Calculated properties

formula & space group & system & theory & maximum local spin moment [μB] \\
\hline
SrFeCr₂O₈ & P-3m1 & uniaxial strain ∥ [11-20]: -2% & HSE12s & 4.251 \\